| Compound | Symmetry | Case | expt. | Method | Remark | E_form [eV atom⁻¹] |
|---|---|---|---|---|---|---|
| trigonal BiB2O4F | P32, no. 145 | - | - | r2SCAN | - | -2.4 |
| monoclinic Na2AlGaP2H2 | Cm, no. 8 | - | - | r2SCAN | - | -0.5 |
| trigonal Ti10Ga6N | P-31m, no. 162 | - | - | LDA | doubtful: it includes the strain energy of another functional's geometry | -0.7 |
| monoclinic Cd3MgZn2Se5Te | Cm, no. 8 | - | - | MS0 | doubtful: it includes the strain energy of another functional's geometry | -0.7 |
| monoclinic Ag16SiGe | C2/m, no. 12 | - | - | HSE06 | doubtful: it includes the strain energy of another functional's geometry | 0.1 |
| wurtzite-stannite Ag2ZnGeS4 | - | - | Ag2ZnGeS4 (phase not stated): formation enthalpy -449.2 kJ/mol (298.15 K, from equilibrium with GeS, GeS2 and ZnS, extrapolated from about 500 K, EMF of galvanic cells) | HSE06 | - | -0.5 |
| tetragonal MgLaSn | I4/mmm, no. 139 | - | - | r2SCAN | - | -0.7 |
| AuCu4Mg3Zn | Fmm2 | - | - | SevenNet-l3i5 (machine-learned potential) | - | -0.2 |
| monoclinic Sc6PtSe5 | C2/m, no. 12 | - | - | PET-MAD-S 1.6 (machine-learned potential) | - | -1.7 |
| tetragonal BaRhPdSb2 | P4/nmm, no. 129 | - | - | PET-MAD-S 1.6 (machine-learned potential) | - | -0.9 |
| Hf5CoZn4 | P4/mmm | - | - | r2SCAN | - | -0.2 |
| orthorhombic SrAu2SnSe4 | I222, no. 23 | - | - | SOGGA | doubtful: it includes the strain energy of another functional's geometry | -0.6 |
| tetragonal Sc4Bi4Te3Se | I4mm, no. 107 | - | - | r2SCAN | - | -0.9 |
| orthorhombic sodium nickel oxide | Pmmn, no. 59 | - | - | r2SCAN+rVV10 | doubtful: a missing or small moment may come from starting with too little spin, or none | -1.4 |
| triclinic PtTeCl2 | P-1, no. 2 | - | - | vdW-DF2 | - | -0.6 |
| RuNiSi | Pnma | - | - | r2SCAN+rVV10 | - | -0.5 |
| orthorhombic Ir2Ni12CuAg | Cmmm, no. 65 | - | - | PBEsol | - | 0.1 |
| monoclinic PdFe5Pt | Cm, no. 8 | - | - | PBEsol | - | 0.0 |
| orthorhombic MoRh2 | Pnma, no. 62 | - | - | r2SCAN+D3(BJ) | - | -0.3 |
| Cs2LiAgBr3Cl | P4mm | - | - | MACE-MPA-0 (machine-learned potential) | - | -1.6 |
| monoclinic Ta4Mo2C5 | C2, no. 5 | - | - | HSE06 | doubtful: it includes the strain energy of another functional's geometry | -0.5 |
| Hf3PtS4Te4 | P2/m | sheet, 1 layer | - | MS-PBEl | doubtful: it includes the strain energy of another functional's geometry | -0.8 |
| rhombohedral KRuO3 | R-3m, no. 166 | - | - | SCAN+rVV10 | doubtful: it includes the strain energy of another functional's geometry | -1.4 |
| monoclinic CoPtAl2 | P21, no. 4 | - | - | HSE06 | - | -0.9 |
| FePd5Cu6 | Immm | - | - | MACE-MPA-0 (machine-learned potential) | - | -0.1 |
| CaSn2Bi2 | R-3m | - | - | PBEsol | - | -0.3 |
| tetragonal Co2Ni3Cu2 | I4mm, no. 107 | - | - | r2SCAN | - | 0.0 |
| monoclinic K2CdGeSeS3 | Cm, no. 8 | - | - | r2SCAN | - | -1.0 |
| Ca2RhN2 | I4/mmm | - | - | HSE06 | doubtful: it includes the strain energy of another functional's geometry | -0.5 |
| rhombohedral InGaSSe | R3m, no. 160 | - | - | r2SCAN+D3(BJ) | - | -0.7 |
| A-site-ordered perovskite YMn3Al4O12 | - | - | - | LDA | not the ground state; doubtful: it includes the strain energy of another functional's geometry | -2.9 |
| triclinic Tl4C2Se5S | P1, no. 1 | - | - | r2SCAN | - | 0.0 |